## WRu3Si2 [P4/mmm]
r2SCAN results
average energy of a set of vacancies: 1.78 eV

## V5Si [Cmmm]
r2SCAN results
average energy of a set of vacancies: 2.07 eV

## FeSi-type manganese monosilicide
r2SCAN results
average energy of a set of vacancies: 1.61 eV

## AlFe₄Si₃ [P4/mmm, tetragonal]
r2SCAN results
average energy of a set of vacancies: 2.04 eV